Simulation summary

Formula	Symmetry	System	Theory	Remark	Result
Ni52Si29Nb19 amorphous alloy	-	-	r2SCAN	a learned potential made the glass; the density missed its lab check	mean coordination by solid-angle shells 11.923; mean bond length by solid-angle shells 2.586 Å
Ba6Pt2Zn	P-31m	-	r2SCAN	-	main component Vzz of the EFG tensor at Zn 0.27 ×10²¹ V/m²; Zn-site field-gradient asymmetry parameter 0.00; modulus of the zinc nuclear quadrupole coupling e²Qq/h 0.800 MHz; highest nuclear quadrupole resonance frequency of zinc 0.240 MHz
CuAlTeS	I2_12_12_1	-	r2SCAN	-	largest component of the Pockels tensor 0.68 pm/V; largest EO figure of merit n³r 13.8 pm/V; highest n³r normalized by the relative permittivity in the field direction 1.52 pm/V
RbAuSe	Cmcm	197Au Mössbauer spectrum	r2SCAN+rVV10	-	quadrupolar splitting for Au -5.17 mm/s; main component Vzz of the EFG tensor at Au -48.7 ×10²¹ V/m²; Au-site field-gradient asymmetry parameter 0.11
Mn4SnS8	R-3m	-	r2SCAN with spin–orbit coupling	-	magnetocrystalline anisotropy K -0.048 MJ/m³; magnetocrystalline anisotropy (MCA) -0.020 meV per magnetic atom
BiScTe3	R3m	-	r2SCAN with spin–orbit coupling	The undoped crystal's own electrons and holes change the coefficient by 10 μV/K or more up to 10¹⁹ per cm³ at 300 K, up to 10¹⁹ at 600 K and up to 10²⁰ at 900 K, and the second set's often at heavier doping and lower temperature too. Those values hang on the gap, and on giving electrons and holes the same relaxation time. r2SCAN usually makes a gap too narrow. HSE06 gives these bands a gap of 0.02 eV	Sa (undoped, 300 K) -18 μV/K; Sa (undoped, 600 K) -7 μV/K
CeH2Cl	P-3m1	-	HSE06	-	calculated electronic band gap 3.0 eV
Cu2CdGeSe2S2	C2	interstitial H	HSE06	further charges may be stable	(+/-) charge transition level above the VBM 1.11 eV; (+/-) charge transition level below the CBM 0.09 eV
MgIr3B	R-3m	-	r2SCAN	-	modulus of the iridium nuclear quadrupole coupling e²Qq/h 432 MHz; highest nuclear quadrupole resonance frequency of iridium 233 MHz; main component Vzz of the EFG tensor at B -0.36 ×10²¹ V/m²; modulus of the boron nuclear quadrupole coupling e²Qq/h 0.357 MHz; highest nuclear quadrupole resonance frequency of boron 0.179 MHz
RaLuFe4O7	P1	-	r2SCAN+U shifted to the HSE06 gap	-	E_onset (direct absorption, α = 10/μm) 2.70 eV
FeRh2Ir8	C2/m	-	r2SCAN	-	main component Vzz of the EFG tensor at Fe 0.18 ×10²¹ V/m²; Fe-site field-gradient asymmetry parameter 0.34
beta-Ca3Al2N4	-	Al vacancy, in the growth regime where the defect forms most readily	r2SCAN with HSE06 band edges	-	formation energy in the +1 charge state with the Fermi level at the valence band maximum 3.33 eV